## amorphous In-Ga-Zn oxide (In:Ga:Zn = 5:1:6), In atom (bonded to 6 O; 3.99 Å from the defect) at an O vacancy (charge 0; the missing O was bonded to 3 In and 1 Zn; nearest metals Zn at 1.6 Å, In at 2.1 Å, In at 2.3 Å, In at 2.8 Å and In at 2.9 Å)
r²SCAN results
remark: such values missed their lab check, which had only other elements; a learned potential made the glass
C_Q (e²qQ/h) of ¹¹⁵In: 174 MHz
EFG asymmetry parameter η: 0.33

## amorphous InGaZnO_x (In/Ga/Zn molar ratio 4/1/1), In atom (bonded to 6 O; 3.68 Å from the defect) at interstitial H (charge -1; as a hydroxyl; nearest metals In at 2.6 Å, In at 2.7 Å, In at 2.7 Å, In at 3.0 Å and In at 3.1 Å)
LAK on r2SCAN geometries results
remark: such values missed their lab check, which had only other elements; a learned potential made the glass; it may ionize in a larger cell; metals trap two of the electrons, and in HSE06 such forms are almost never as stable as charge +1
C_Q (e²qQ/h) of ¹¹⁵In: -74 MHz

## amorphous InGaZnO_x (In/Ga/Zn molar ratio 10/1/1), In atom (bonded to 5 O at 2.02 to 2.24 Å), non-defective cell, melt-quench realization 7
r2SCAN with semicore states results
remark: such values missed their lab check, which had only other elements; a learned potential made the glass
C_Q (e²qQ/h) of ¹¹⁵In: -249 MHz

## amorphous In-Zn-O with In:Zn = 2:1, In atom (bonded to 6 O at 2.13 to 2.32 Å), non-defective cell, melt-quench realization 6
LAK on r2SCAN geometries results
remark: such values missed their lab check, which had only other elements; a learned potential made the glass
C_Q (e²qQ/h) of ¹¹⁵In: -173 MHz

## amorphous InGaZnO_x (In/Ga/Zn molar ratio 3/2/1), In atom (bonded to 6 O; 2.70 Å from the defect) at interstitial H (charge +1; as a hydroxyl; nearest metals Ga at 2.3 Å, Zn at 2.5 Å, Ga at 2.7 Å, In at 2.7 Å and Ga at 3.0 Å)
LAK on r2SCAN geometries results
remark: such values missed their lab check, which had only other elements; a learned potential made the glass
C_Q (e²qQ/h) of ¹¹⁵In: -293 MHz

## amorphous In-Ga-O with In:Ga = 2:1, In atom (bonded to 6 O at 2.08 to 2.36 Å) (the higher in coupling of 2 such), non-defective cell, melt-quench realization 4
r2SCAN with semicore states results
remark: such values missed their lab check, which had only other elements; a learned potential made the glass; the sign means little, as η is near 1
C_Q (e²qQ/h) of ¹¹⁵In: 151 MHz

## amorphous InGaZnO_x (In/Ga/Zn molar ratio 2/1/2), In atom (bonded to 6 O; 3.22 Å from the defect) at interstitial H (charge +1; as a hydroxyl; nearest metals Zn at 2.5 Å, Zn at 2.6 Å, In at 2.8 Å, In at 2.8 Å and In at 3.2 Å)
r²SCAN results
remark: such values missed their lab check, which had only other elements; a learned potential made the glass; includes a lasting rearrangement of the glass; the sign means little, as η is near 1
C_Q (e²qQ/h) of ¹¹⁵In: -270 MHz
EFG asymmetry parameter η: 0.91

## amorphous InGaZnO4 generated with a cooling rate of 270 K/ps, In atom (with a share of the trapped electrons; neighbours O at 2.14, 2.20, 2.23 and 2.23 Å; nearest metal Zn at 2.58 Å; 1.97 Å from the defect) at an O vacancy with one H 3.0 Å away (charge -1; as H on metal; the missing O was bonded to 1 In, 1 Ga and 1 Zn; the metals nearest to the vacant site are Zn at 1.6 Å, In at 2.0 Å, Ga at 2.5 Å, Zn at 3.1 Å and Zn at 3.5 Å)
LAK on r2SCAN geometries results
remark: such values missed their lab check, which had only other elements; a learned potential made the glass; it may ionize in a larger cell; metals trap two of the electrons, and in HSE06 such forms are almost never as stable as charge +1; includes a lasting rearrangement of the glass
C_Q (e²qQ/h) of ¹¹⁵In: 363 MHz
EFG asymmetry parameter η: 0.64

## amorphous In-Ga-Zn oxide (In:Ga:Zn = 2:1:3), In atom (bonded to 5 O; 3.03 Å from the defect) at an O vacancy holding two H (charge +2; as one H on metal and a hydroxyl; the missing O was bonded to 3 In and 1 Zn; nearest metals In at 2.1 Å, In at 2.1 Å, Zn at 2.5 Å, In at 2.6 Å and Zn at 3.2 Å)
LAK on r2SCAN geometries results
remark: such values missed their lab check, which had only other elements; a learned potential made the glass; the sign means little, as η is near 1
C_Q (e²qQ/h) of ¹¹⁵In: -171 MHz

## amorphous InGaZnO_x (In/Ga/Zn molar ratio 1/1/2), In atom (neighbours O at 2.08, 2.11, 2.17, 2.18, 2.26 and 2.28 Å; nearest metal In at 3.09 Å; 2.71 Å from the defect) at interstitial H (charge +1; as a hydroxyl; nearest metals In at 2.7 Å, In at 2.8 Å, Zn at 2.9 Å, Zn at 2.9 Å and Ga at 3.1 Å)
LAK on r2SCAN geometries results
remark: such values missed their lab check, which had only other elements; a learned potential made the glass
C_Q (e²qQ/h) of ¹¹⁵In: -98 MHz
EFG asymmetry parameter η: 0.53

## amorphous In-Zn-O with In:Zn = 5:1, In atom (bonded to 6 O; 3.71 Å from the defect) at interstitial H (charge -1; as a hydroxyl; nearest metals Zn at 2.5 Å, In at 2.7 Å, In at 2.9 Å, In at 2.9 Å and In at 3.1 Å)
HSE06 on r2SCAN geometries results
remark: such values missed their lab check, which had only other elements; a learned potential made the glass; it may ionize in a larger cell; metals trap two of the electrons, and in HSE06 such forms are almost never as stable as charge +1; includes a lasting rearrangement of the glass
C_Q (e²qQ/h) of ¹¹⁵In: 240 MHz

## amorphous InGaZnO_x (In/Ga/Zn molar ratio 1/2/1), In atom (bonded to 5 O at 2.06 to 2.24 Å), non-defective cell, melt-quench realization 5
r2SCAN with semicore states results
remark: such values missed their lab check, which had only other elements; a learned potential made the glass
C_Q (e²qQ/h) of ¹¹⁵In: -273 MHz

## amorphous InGaZnO_x (In/Ga/Zn molar ratio 2/1/1), In atom (bonded to 7 O; 3.93 Å from the defect) at an O vacancy (charge 0; the missing O was bonded to 3 In and 1 Zn; nearest metals In at 1.8 Å, Zn at 2.1 Å, In at 2.3 Å, In at 2.3 Å and Ga at 3.3 Å)
HSE06 on r2SCAN geometries results
remark: such values missed their lab check, which had only other elements; a learned potential made the glass; the sign means little, as η is near 1
C_Q (e²qQ/h) of ¹¹⁵In: 256 MHz

## In2O3 in the amorphous state, In atom (bonded to 6 O; 3.71 Å from the defect) at interstitial H (charge -1; as a hydroxyl; nearest metals In at 2.6 Å, In at 2.7 Å, In at 2.7 Å, In at 2.9 Å and In at 2.9 Å)
r²SCAN results
remark: such values missed their lab check, which had only other elements; a learned potential made the glass; metals trap two of the electrons, and in HSE06 such forms are almost never as stable as charge +1; includes a lasting rearrangement of the glass
C_Q (e²qQ/h) of ¹¹⁵In: 120 MHz
EFG asymmetry parameter η: 0.49

## amorphous In-Zn-O with In:Zn = 1:1, In atom (bonded to 4 O; 3.90 Å from the defect) at an O vacancy holding two H (charge 0; as two H on metals; the missing O was bonded to 3 In; nearest metals In at 1.9 Å, In at 2.3 Å, In at 2.4 Å, Zn at 3.2 Å and Zn at 3.3 Å)
LAK on r2SCAN geometries results
remark: such values missed their lab check, which had only other elements; a learned potential made the glass; includes a lasting rearrangement of the glass
C_Q (e²qQ/h) of ¹¹⁵In: -304 MHz

## amorphous InGaZnO_x (In/Ga/Zn molar ratio 1/3/2), In atom (with a share of the trapped electrons; neighbours O at 2.17, 2.24, 2.31, 2.40 and 2.61 Å; nearest metal Zn at 2.62 Å; 2.95 Å from the defect) at interstitial H (charge -1; as a hydroxyl; nearest metals Zn at 2.4 Å, Ga at 2.4 Å, In at 2.7 Å, Zn at 2.8 Å and Zn at 2.8 Å)
LAK on r2SCAN geometries results
remark: such values missed their lab check, which had only other elements; a learned potential made the glass; metals trap two of the electrons, and in HSE06 such forms are almost never as stable as charge +1
C_Q (e²qQ/h) of ¹¹⁵In: -343 MHz
EFG asymmetry parameter η: 0.67

## amorphous In-Ga-Zn oxide (In:Ga:Zn = 1:3:6), In atom (bonded to 4 O; 2.79 Å from the defect) at interstitial H (charge +1; as a hydroxyl; nearest metals Zn at 2.5 Å, Ga at 2.7 Å, In at 2.8 Å, Zn at 3.0 Å and Zn at 3.1 Å)
r²SCAN results
remark: such values missed their lab check, which had only other elements; a learned potential made the glass
C_Q (e²qQ/h) of ¹¹⁵In: -148 MHz
EFG asymmetry parameter η: 0.87

## amorphous In-Ga-Zn oxide (In:Ga:Zn = 1:4:1), In atom (bonded to 6 O at 2.11 to 2.28 Å), defect-free, quenched sample 8
r2SCAN with semicore states results
remark: such values missed their lab check, which had only other elements; a learned potential made the glass; the sign means little, as η is near 1
C_Q (e²qQ/h) of ¹¹⁵In: 165 MHz

## amorphous In-Zn-O with In:Zn = 1:3, In atom (with a share of the trapped electrons; neighbours O at 2.03, 2.17 and 2.18 Å; nearest metal Zn at 2.51 Å; 3.35 Å from the defect) at interstitial H (charge -1; as a hydroxyl; nearest metals Zn at 2.5 Å, Zn at 2.6 Å, Zn at 2.7 Å, Zn at 2.7 Å and In at 2.9 Å)
HSE06 on r2SCAN geometries results
remark: such values missed their lab check, which had only other elements; a learned potential made the glass; it may ionize in a larger cell; metals trap two of the electrons, and in HSE06 such forms are almost never as stable as charge +1; includes a lasting rearrangement of the glass
C_Q (e²qQ/h) of ¹¹⁵In: -402 MHz
EFG asymmetry parameter η: 0.59

## amorphous InGaZnO_x (In/Ga/Zn molar ratio 5/1/3), In atom (bonded to 5 O; 3.68 Å from the defect) at an O vacancy (charge 0; the missing O was bonded to 1 In, 1 Ga and 1 Zn; nearest metals Ga at 1.4 Å, Zn at 1.6 Å, In at 2.1 Å, Zn at 3.3 Å and Zn at 3.4 Å)
HSE06 on r2SCAN geometries results
remark: such values missed their lab check, which had only other elements; a learned potential made the glass; the sign means little, as η is near 1
C_Q (e²qQ/h) of ¹¹⁵In: -349 MHz

## amorphous In-Zn-O with In:Zn = 1:2, In atom (bonded to 5 O; to 6 O without the defect; 2.37 Å from the defect) at an O vacancy holding one H (charge +1; as H on metal; the missing O was bonded to 1 In and 3 Zn; nearest metals Zn at 1.9 Å, Zn at 1.9 Å, In at 2.4 Å, Zn at 2.8 Å and In at 3.0 Å)
LAK on r2SCAN geometries results
remark: such values missed their lab check, which had only other elements; a learned potential made the glass; includes a lasting rearrangement of the glass
C_Q (e²qQ/h) of ¹¹⁵In: 139 MHz

## amorphous In-Ga oxide (In:Ga = 3:1), In atom (bonded to 6 O; 2.76 Å from the defect) at interstitial H (charge -1; as a hydroxyl; nearest metals Ga at 2.7 Å, Ga at 2.7 Å, In at 2.8 Å, In at 2.8 Å and Ga at 3.2 Å)
r²SCAN results
remark: such values missed their lab check, which had only other elements; a learned potential made the glass; metals trap two of the electrons, and in HSE06 such forms are almost never as stable as charge +1; includes a lasting rearrangement of the glass
C_Q (e²qQ/h) of ¹¹⁵In: -196 MHz
EFG asymmetry parameter η: 0.32

## amorphous InGaZnO_x (In/Ga/Zn molar ratio 2/3/1), In atom (bonded to 6 O; 3.77 Å from the defect) at interstitial H (charge +1; as a hydroxyl; nearest metals Zn at 2.5 Å, In at 2.7 Å, Zn at 2.7 Å, In at 2.8 Å and Ga at 3.1 Å)
r²SCAN results
remark: such values missed their lab check, which had only other elements; a learned potential made the glass; includes a lasting rearrangement of the glass
C_Q (e²qQ/h) of ¹¹⁵In: -243 MHz
EFG asymmetry parameter η: 0.83

## amorphous In-Ga-O with In:Ga = 1:2, In atom (neighbours O at 2.06, 2.07 and 2.10 Å; H at 1.72 Å; nearest metal Ga at 2.89 Å; 1.72 Å from the defect) at interstitial H (charge -1; as H on metal; nearest metals In at 1.7 Å, In at 2.3 Å, Ga at 3.0 Å, In at 3.1 Å and Ga at 3.1 Å)
HSE06 on r2SCAN geometries results
remark: such values missed their lab check, which had only other elements; a learned potential made the glass; usually not the lowest form at this charge
C_Q (e²qQ/h) of ¹¹⁵In: 413 MHz
EFG asymmetry parameter η: 0.64